hydroxylated monoclinic HfO2(-111), with 2.3 terminal OH and 2.3 bridging OH per nm², F atom (bonded to Hf of the surface; accepting an H bond from O) of reacted NF3 (split into FN (on O) and 2 × F (on Hf)), coverage 0.76 per nm² / PBEsol ΔSCF on r²SCAN+rVV10 geometries (remark: not checked against measurements; other products may be lower) / ΔE$_B$(F 1s) relative to N-bonded F in NF$_3$ gas: -6.09 eV
β-Si3N4(0001) with 6.0 F and 6.0 NH per nm², F atom (bonded to N of the surface) of reacted F2 (split into F (on N) and F (on Si)), adsorbed at a surface density of 0.67 × 10¹⁴ per cm² / HSE06 ΔSCF on r²SCAN+rVV10 geometries (remark: not checked against measurements; other products may be lower; less sure, as electrons probably drifted into a level that the hole pulls down) / F 1s binding energy minus that of F bonded to F in gaseous F$_2$: -5.79 eV
alpha-quartz SiO$_2$ in P3$_2$21, #154, complex of a tin substitutional on silicon and fluorine at an interstitial site, charge -1, atom: F with 1 Sn at 1.99 Å and 2 O at 2.47 to 2.57 Å, part of the defect / PBEsol ΔSCF on r²SCAN geometries (remark: such values missed their lab check, which had only other elements) / F 1s core-level binding energy shift relative to substitutional F on the O site in charge state +1: -7.35 eV
cubic In$_2$O$_3$, complex of a carbon substitutional on oxygen and a fluorine substitutional on oxygen, charge -1, atom: F with 4 In at 2.20 to 2.66 Å and 2 O at 2.62 to 2.73 Å, part of the defect / HSE06 ΔSCF on r²SCAN geometries (remark: such values missed their lab check, which had only other elements) / F 1s core-level binding energy shift relative to substitutional F on the O site in charge state +1: -1.27 eV